- hexagonal ScAgGe (No. 189): r²SCAN V/N 18.4 Å³ per atom